Calculated properties

crystal & space group & system & functional & ΔE_N* (r2SCAN) [eV] \\
\hline
rock-salt TiN & Fm-3m & (100) surface & r2SCAN meta-GGA & 1.05 \\